Calculated properties

When trigonal ordered Mg<sub>0.75</sub>Zn<sub>0.25</sub>O (P3m1, No. 156) ((11-20)-plane biaxial strain: -1.5%) is calculated with PBE, the electron effective mass m* is 0.30 m_0. We ran PBEsol on monoclinic GeHfO<sub>16</sub>Zr<sub>6</sub> (C2, No. 5) and found that its electron effective mass m* is 1.57 m_0.